chlorine-passivated silicon (001) 2×1 surface at +1.5% strain parallel to the surface, reaction GeH4(g) + Cl* → H* + GeH3Cl(g) (exchange with a surface group; the two bonds swap partners) at a surface Si atom, 2.44 nm² supercell | transition-state theory on ωB97M-V//r²SCAN+rVV10 (remark: not checked against measurements) | log10 of the rate of crossing the barrier in s⁻¹ (from the gas at 1 Torr, per free site, 400 °C): -8.4 | log10 of the rate of crossing the barrier in s⁻¹ (from the gas at 1 Torr, per free site, 600 °C): -5.7 | log10 of the rate of crossing the barrier in s⁻¹ (from the gas at 1 Torr, per free site, 800 °C): -4.0 | log10 of the rate of crossing the barrier in s⁻¹ (from the gas at 1 Torr, per free site, 1000 °C): -2.8
amorphous SiO2 with a surface OH density of 4.1 nm⁻², reaction O-H* + WF6 → O-WF5* + HF (first ligand exchange), cell area 1.45 nm² | transition-state theory on rev-vdW-DF2//r²SCAN+rVV10 (remark: r2SCAN+rVV10 missed its lab check on barriers; one patch of a glass that a learned potential made; the products lie above the transition state) | log10 of the rate of crossing the barrier in s⁻¹ (from the gas at 1 Torr, per free site, 100 °C): -1.8 | log10 of the rate of crossing the barrier in s⁻¹ (from the gas at 1 Torr, per free site, 200 °C): -1.2 | log10 of the rate of crossing the barrier in s⁻¹ (from the gas at 1 Torr, per free site, 300 °C): -0.8 | log10 of the rate of crossing the barrier in s⁻¹ (from the gas at 1 Torr, per free site, 400 °C): -0.4 | log10 of the rate constant of crossing the barrier in s⁻¹ (from the adsorbed state, 100 °C): 3.3 | log10 of the rate constant of crossing the barrier in s⁻¹ (from the adsorbed state, 200 °C): 5.1